Simulation summary

Cu(110)/LaSb5O12(10-14) interface
functional: r2SCAN+rVV10
shortest distance across: 1.96 Å
interface dipole: -0.438 eV

Mo(100)/CsH(100) interface
functional: r2SCAN+rVV10
shortest distance across: 1.99 Å
interface dipole: 3.50 eV

Pt(110)/Hg2GeSe4(001) interface, fit 2
functional: r2SCAN+rVV10
shortest distance across: 2.35 Å
interface dipole: 0.567 eV

Ca3VN3(010)/B(10-11) interface
functional: r2SCAN+rVV10
shortest distance across: 1.54 Å
interface dipole: -3.30 eV

C2/m Ni3Sn4(001) on P42/nmc HfO2(100)
functional: r2SCAN+rVV10
shortest distance across: 2.03 Å
interface dipole: 0.956 eV

tetragonal MoO2(001)/AgCd2GaS4(100) interface
functional: r2SCAN+rVV10
shortest distance across: 2.19 Å
interface dipole: 0.123 eV

TbHg(110)/CaMg2As2(0001) interface
functional: r2SCAN+rVV10
shortest distance across: 2.73 Å
interface dipole: 0.603 eV

NbSi2(0001)/InSe(0001) (P-6m2) interface
functional: r2SCAN+rVV10
shortest distance across: 2.64 Å
interface dipole: -0.525 eV

CuS(0001)/SiO2(101) (P41212) interface
functional: r2SCAN+rVV10
shortest distance across: 1.98 Å

LaBi(100)/Si2CN4(100) interface
functional: r2SCAN+rVV10
shortest distance across: 2.42 Å
interface dipole: -1.10 eV

TaP(001)/Bi2MgO6(110) interface
functional: r2SCAN+rVV10
shortest distance across: 1.97 Å
interface dipole: -2.08 eV

LiPd(10-10)/YTaO4(010) interface
functional: r2SCAN+rVV10
shortest distance across: 1.90 Å
interface dipole: 0.550 eV

Bi3Se4(0001)/PbSe(111) interface
functional: r2SCAN+rVV10
shortest distance across: 3.35 Å
interface dipole: 0.471 eV

Fm-3m Au(100) on P63/mmc CuAlO2(10-10)
functional: r2SCAN+rVV10
shortest distance across: 2.65 Å
interface dipole: 0.516 eV

BaSnF6(01-12)/SiO2(100) (I-42d) interface
functional: r2SCAN+rVV10
shortest distance across: 1.60 Å

Pm-3m TmMg(100) on R-3m SrCN2(01-12)
functional: r2SCAN+rVV10
shortest distance across: 2.31 Å
interface dipole: 1.77 eV

Hf(0001)/BaMg2Sb2(0001) interface
functional: r2SCAN+rVV10
shortest distance across: 2.85 Å
interface dipole: 1.40 eV

Nb(110)/TaVO5(100) interface
functional: r2SCAN+rVV10
shortest distance across: 2.05 Å
interface dipole: -1.39 eV

LaCd(100)/ZnIn2Te4(100) interface
functional: r2SCAN+rVV10
shortest distance across: 3.02 Å
interface dipole: -2.26 eV

W2C(010)/SnS(100) interface
functional: r2SCAN+rVV10
shortest distance across: 2.30 Å

Fd-3m ScNi2(111) on P-3m1 La2O2Se(0001)
functional: r2SCAN+rVV10
shortest distance across: 2.02 Å
interface dipole: 1.35 eV

Nb(110)/CdCl2(0001) interface
functional: r2SCAN+rVV10
shortest distance across: 2.55 Å
interface dipole: 0.818 eV

La4Ti3O12(10-14)/SrBi2Ta2O9(100) interface
functional: r2SCAN+rVV10
shortest distance across: 2.09 Å
interface dipole: -1.73 eV

TiN(100)/ThS2(100) interface
functional: r2SCAN+rVV10
shortest distance across: 2.54 Å
interface dipole: -2.25 eV

cubic C(110)/trigonal GeO2(01-11) interface, fit 2
functional: r2SCAN+rVV10
shortest distance across: 1.40 Å

NdSe(100)/SrAgP(10-14) interface, fit 2
functional: r2SCAN+rVV10
shortest distance across: 2.89 Å
interface dipole: -0.384 eV

Pt(111)/Ge2As2Te5(0001) interface
functional: r2SCAN+rVV10
shortest distance across: 2.54 Å
interface dipole: 1.32 eV

TaIr3(100)/RbNdS2(10-14) interface
functional: r2SCAN+rVV10
shortest distance across: 2.48 Å
interface dipole: 2.63 eV

Ti3AlC2(0001)/YAlO3(001) interface, fit 2
functional: r2SCAN+rVV10
shortest distance across: 1.99 Å
interface dipole: 1.60 eV

Rh(110)/HfSiO4(101) interface
functional: r2SCAN+rVV10
shortest distance across: 2.11 Å
interface dipole: 0.892 eV

Fd-3m MgCu2(100) on Fm-3m BaO(100)
functional: r2SCAN+rVV10
shortest distance across: 1.96 Å
interface dipole: 2.24 eV

Ag(100)/Cu2SiS3(010) interface
functional: r2SCAN+rVV10
shortest distance across: 2.49 Å
interface dipole: -0.822 eV